DFT results

Formula  Space group  Functional  Result
CsInTe₂  I-4m2  r2SCAN  density 5.12 g/cm³; energy above competing phases 53 meV/atom; cohesive energy 2.79 eV/atom
Ag₂Mg₅Sb₄  I-42m  r2SCAN  net magnetic moment 0.00 μB/atom
BiNd₂O₂  I4/mmm  r2SCAN  least plasma energy over polarisations 0.22 eV; ratio of the second-greatest to the greatest of the three principal plasma energies 1; share of sunlight that a flat surface absorbs 49 %; transmittance of daylight through a film 10 nm thick 94 %; plasmonic quality −ε1/ε2 at 633 nm 0.00; reflectance at 633 nm 57 %
Al₄C₂Mn  C2/m  r2SCAN  net magnetic moment 0.00 μB/atom